First-principles data

## reaction SiI3* → SiI2* + I* on Si-terminated ZrSi2(021) (axes c < a < b)
optB88-vdW//rev-vdW-DF2 results
remark: not checked against measurements
reaction energy relative to isolated adsorbed species, without coadsorbate interactions: -0.85 eV

## reaction (Cp)* → cyclo[CCHCHCHCH]* + H* on Si-terminated C54-TiSi2(111)
RPBE//rev-vdW-DF2 results
remark: not checked against measurements; the surface itself rearranges
reaction energy relative to isolated adsorbed species, without coadsorbate interactions: 0.45 eV

## CH2CC(ads) → CHCC(ads) + H(ads) on the Rh(211) surface
r2SCAN+rVV10//rev-vdW-DF2 results
remark: not checked against measurements; the slab's lower magnetic state isn't used
reaction energy relative to isolated adsorbed species, without coadsorbate interactions: 0.24 eV

## a-Al2O3 with an OH site density of 7.2 sites/nm², reaction O-H* + Mo(MeCp)(CO)2(NO) → O-Mo(CO)2(NO)* + MeCpH (Mo(MeCp)(CO)2(NO) = dicarbonyl(methylcyclopentadienyl)(nitrosyl)molybdenum) at a full inhibitor layer of (dimethylamino)trimethylsilane (bound by SiMe3(NMe2) + H* → SiC3H9* + C2H7N; 2.7 per nm²), less one molecule per cell,, supercell area of 1.11 nm²
rev-vdW-DF2//r2SCAN+rVV10 results
remark: not checked against measurements; one patch of a glass that a learned potential made; the slab has a lower form
reaction energy with the products still adsorbed, referenced to the separated reactants: 0.51 eV
reaction energy from the separated reactants to the separated products: 0.99 eV

## reaction Mo(CH2CHCH2)(Cp)* → Mo(Cp)* + CH2CHCH2* on Mo(110)
rev-vdW-DF2 results
remark: this method puts whole depositions too far uphill
reaction energy relative to isolated adsorbed species, without coadsorbate interactions: -0.26 eV

## reaction NH2* → NH* + H* on Ir(211) precovered with 9.1 NH per nm², A = 1.09 nm²
rev-vdW-DF2 results
remark: not checked against measurements; the layer rearranges into a higher form than its reference, and a lower one may exist
reaction energy relative to isolated adsorbed species, without coadsorbate interactions: 0.65 eV

## clean W(110), reaction C2H5S* → C2H4 + SH* at a full inhibitor layer of diethyl sulfide (bound by Et2S → C2H5S* + C2H5*; 2.7 per nm²), supercell area of 1.48 nm²
optB88-vdW//r2SCAN+rVV10 results
remark: r2SCAN+rVV10 missed its lab check on layers' densities and losses
reaction energy including product desorption: 1.65 eV

## the reaction SiHCH3* → CH3* + SiH* on Cu(111)
r2SCAN+rVV10//rev-vdW-DF2 results
remark: not checked against measurements
reaction energy relative to isolated adsorbed species, without coadsorbate interactions: 0.77 eV

## a-InGaZnO4 with an OH site density of 6.9 sites/nm², reaction O-H* + SiMe3(NMe2) → O-SiMe3* + HNMe2 (SiMe3(NMe2) = (dimethylamino)trimethylsilane), supercell area of 1.16 nm²
rev-vdW-DF2//r2SCAN+rVV10 results
remark: not checked against measurements; one patch of a glass that a learned potential made; the slab has a lower form
reaction energy with the products still adsorbed, referenced to the separated reactants: -1.30 eV
reaction energy from the separated reactants to the separated products: -0.82 eV
byproduct desorption energy, E_des: 0.48 eV

## H-containing amorphous SiBCN (8 at.% H, simulated as Si28B24N54C8H10), reaction Si-C + HBr → Si-Br + H-C of one molecule with one Si-C bond, minimum from a search over such bonds
r2SCAN on r2SCAN+rVV10 geometries results
remark: the same calculation in r2SCAN+rVV10 missed its lab check on reaction energies; the glass is a bond-switching model; this glass's gap and easiest reactions may be those of defects; the attacked bond doesn't fully break
ΔrE relative to the infinitely separated molecule and glass, negative if exoergic: -2.30 eV

## H* + NbCl2* → HCl* + NbCl* on Si-terminated NbSi2(10-12)
RPBE//rev-vdW-DF2 results
remark: this method puts whole depositions too far uphill; the surface itself rearranges
reaction energy relative to isolated adsorbed species, without coadsorbate interactions: 0.70 eV

## CCHC* dissociation into CHC* and C* on Ru(10-11)
RPBE//rev-vdW-DF2 results
remark: not checked against measurements
reaction energy relative to isolated adsorbed species, without coadsorbate interactions: -0.77 eV

## the reaction CCCC* → CCC* + C* on Si-terminated IrSi(011) (axes b < a < c)
RPBE//rev-vdW-DF2 results
remark: not checked against measurements
reaction energy relative to isolated adsorbed species, without coadsorbate interactions: 1.10 eV

## otherwise H-covered Si(001)-2×1, reaction CH3* + H* → CH4(g) (recombinative desorption) at neighbouring atoms of two dimers in one row (Ge-CH3 and Ge-H), 2.36 nm² cell
rev-vdW-DF2//r2SCAN+rVV10 results
remark: not checked against measurements; a state with two lone dangling bonds may have a lower, spin-polarized form
energy of reaction to the separated products: 1.19 eV
reaction energy to the adsorbed products, before desorption: 1.04 eV
E_des (product): 0.15 eV

## amorphous SiC:H with a hydrogen content of 42 at.% (simulation cell Si40C44H60), reaction Si-CH3 + HF → Si-F + CH4 of one molecule with one Si-CH3 bond, for one typical 1.88 Å bond joining the target Si (neighbors: 1 H, 3 C) to the leaving C (neighbors: 3 H, 1 Si, angles to this bond 109°, 111° and 115°)
rev-vdW-DF2 on r2SCAN+rVV10 geometries results
remark: the same calculation in r2SCAN+rVV10 missed its lab check on reaction energies; the glass is a bond-switching model
energy change on reaction (starting from the free gas and the empty glass, by-product lost to the gas phase, negative if energetically favoured): -1.60 eV

## amorphous SiO2 with 4.1 OH per nm², reaction O-H* + MoCp2H2 → O-MoH(C5H5)2* + H2 (MoCp2H2 = bis(cyclopentadienyl)dihydridomolybdenum), 1.45 nm² cell
optB88-vdW//r2SCAN+rVV10 results
remark: not checked against measurements; one patch of a glass that a learned potential made; the reference surface relaxed to a lower form; the slab has a lower form; the surface rearranged as it relaxed
reaction energy with the products still adsorbed, referenced to the separated reactants: -1.32 eV
reaction energy from the separated reactants to the separated products: -1.23 eV
byproduct desorption energy, E_des: 0.08 eV